First-principles data

formula  symmetry  method  density of states within about 0.2 eV of the Fermi level [states/eV per atom]  spin polarisation near the Fermi level [%]  largest spin moment on one atom [μB]
tetragonal CoRuAu₂  No. 119  HSE12s  0.320  -40.19  2.498